Calculations on tetragonal TiAgAl<sub>2</sub>(100) [I-4m2, #119] (3.9 Å thick film) with HSE12 yield a calculated E<sub>g</sub> of 0.00 eV.
With r2SCAN+SOC, we obtain for Sc4Ag2ZnGa [R-3m] (remark: doubtful: it includes the strain energy of another functional's geometry) a ΔE<sub>f</sub> of -0.43 eV per atom.
Calculations on ZrRhGa [Amm2] with GGA-PBEsol yield a mean density of states in a window of roughly ±0.4 eV centred on E<sub>F</sub> of 0.724 states/eV per atom.
Calculations on a neutral missing aluminum atom (site 1 of 4) in orthorhombic Al₄Ag₂MoNb [Pmm2, no. 25] (pure-element reservoirs, 32-atom supercell) with GGA-PBEsol yield a formation energy E<sub>f</sub> of 2.78 eV.